crystal	symmetry	system	functional	remark	result
In2TeS4	C2/m	-2.25% biaxial strain in the (001) plane, other dimensions held	HSE06+D3	-	computed lowest direct band-gap energy E_dir 2.115 eV
tetragonal CuAgCd	I4mm	-	DFT-PBEsol	-	N(E) within ~0.2 eV of EF 0.270 states/eV per atom; average vF 12.44 10⁵ m/s; VRH shear modulus G 27.21 GPa; aggregate Young's modulus Y (VRH) 75.54 GPa; c11 119.5 GPa; c12 108.8 GPa
monoclinic GaAlTe3	Cc	(100) in-plane biaxial strain of +2%, no out-of-plane cell relaxation	hybrid DFT (HSE06)	-	mean nearest-neighbor separation 2.606 Å; d_min(Te–first shell) 2.562 Å; maximum first-shell Te–neighbour separation r_max 2.700 Å
L12 Ni3Mn	-	+1% [110] uniaxial strain	hybrid DFT (HSE06)	without LO-TO splitting	highest phonon wavenumber at q = 0 (without LO–TO splitting) 290 cm^-1
tetragonal SnGaKS4	I-4	-1.5% equibiaxial strain in (001)	DFT-PBEsol	-	strain-induced change in total energy 1.544 meV/atom; average in-plane stress (tensile positive) -0.591 GPa
tetragonal TiSnGe2Te2	P4mm	under uniaxial strain of +2.4% in the [001] direction, other dimensions fixed	DFT-PBEsol	without LO-TO splitting	highest phonon wavenumber at q = 0 (without LO–TO splitting) 204 cm^-1
Rb2MnCl5Br	I4mm	-	PBEsol+DMFT	-	largest long-lived d-shell local moment in the paramagnetic state 3.280 μ_B; largest instantaneous d-shell magnetic moment 3.489 μ_B
stannite CZGeS	-	+0.8% [001] uniaxial strain	DFT (r2SCAN)	-	strain-induced change in total energy 0.233 meV/atom; uniaxial tensile stress (negative in compression) 0.508 GPa
trigonal SrLi2Se2	P-3m1	-	mBEEF	-	computed band-gap energy 3.71 eV
cubic TiScBa2O6	Fm-3m	using the Ba2ScSnO6 cell parameters	TM	-	N(E) within ~0.2 eV of EF 0.674 states/eV per atom
Rb2AuI	Fm-3m	-	SCAN+rVV10	-	formation energy per atom -1.08 eV/atom
rhombohedral TiYN2	R-3m	-	DFT-PBEsol	-	c13 133.5 GPa; c33 455.2 GPa; c44 177.4 GPa; Poisson's ratio (Hill) 0.214; polycrystalline longitudinal sound velocity 8.554 km s⁻¹; polycrystalline transverse sound velocity 5.158 km s⁻¹
Ti3AlB4	Pmmm	-	DFT (LDA)	doubtful: it includes the strain energy of another functional's geometry	formation energy per atom -0.91 eV/atom
hexagonal YHAt2	P63/mmc	-	rVV10	without LO-TO splitting	highest phonon wavenumber at q = 0 (without LO–TO splitting) 801 cm^-1
monoclinic ZnMg5SSe2Te3	Pm	-	PBEsol+D3(BJ)	doubtful: it includes the strain energy of another functional's geometry	formation energy per atom -0.88 eV/atom
orthorhombic Mo2BaO4	Imma	-	hybrid DFT (HSE06)	-	atomic volume 14.6 A^3/atom
tetragonal InAlK2Te4	I-42m	-	r²SCAN+D3(BJ)-ATM	-	average electron effective mass 0.35 m_e
Zn2GeSiSb3P	P1	-	r²SCANh	-	atomic volume 25.4 A^3/atom
RaS2	C2/c	+1.6% biaxial strain in the (001) plane, other dimensions held	HISS	without LO-TO splitting	highest phonon wavenumber at q = 0 (without LO–TO splitting) 513 cm^-1
tetragonal tantalum monoarsenide (TaAs)	I41md	-	PET-OMAD-S (machine-learned potential)	-	bulk modulus K 179 GPa
delafossite copper aluminum dioxide	R-3m	-	DFT-PBEsol	doubtful: it relaxed to a cell whose proportions differ from the given one's by over 8%	highest Gamma-point phonon wavenumber of the calculated cell 752.3 cm^-1
tetragonal CoRuZrSc	P4mm	(100) in-plane biaxial strain of +2.4%, no out-of-plane cell relaxation	PET-OMat-S (machine-learned potential)	without LO-TO splitting	highest phonon wavenumber at q = 0 (without LO–TO splitting) 274 cm^-1
rhombohedral TaCaP2	R-3m	-	DFT (LDA)	-	N(E) within ~0.2 eV of EF 0.529 states/eV per atom; average vF 4.274 10⁵ m/s
K2PbI4	C2/m	-	DFT (r2SCAN)	without LO-TO splitting	highest phonon wavenumber at q = 0 (without LO–TO splitting) 116 cm^-1
rhombohedral KGeP	R3m	-	DFT (LDA)	-	bulk modulus K 43 GPa
rhombohedral TaK3SeTe3	R3m	-	DFT (r2SCAN)	without LO-TO splitting	highest phonon wavenumber at q = 0 (without LO–TO splitting) 282 cm^-1
orthorhombic ZnAuCsTe2	Cmme	-	DFT-PBEsol	-	ε∞ (isotropic average) 6.978; isotropically averaged refractive index n(λ → ∞) 2.642
tetragonal NiPtFe	I4mm	-	DFT (r2SCAN)	-	N(E) within ~0.2 eV of EF 0.708 states/eV per atom; average vF 4.475 10⁵ m/s; spin polarisation near the Fermi level -56.33 %; VRH shear modulus G 75.07 GPa; aggregate Young's modulus Y (VRH) 201.7 GPa; c11 320.3 GPa
MgGa2GeN4	I-42m	-	RS-DDH	-	computed band-gap energy 3.73 eV
tetragonal Zn4Pt3Rh	P4/mmm	+4.5% shear deformation between [100] and [001]	DFT-PBEsol	-	lowest zone-centre optic mode frequency (negative when imaginary) 67.70 cm^-1
stannite-type ZnCu2SiTe4	-	+0.75% [110] uniaxial strain	hybrid DFT (HSE06)	-	atomic volume 26.9 A^3/atom
MgAg2SnSe3Te	Cm	-	PET-OMat-S (machine-learned potential)	without LO-TO splitting	highest phonon wavenumber at q = 0 (without LO–TO splitting) 260 cm^-1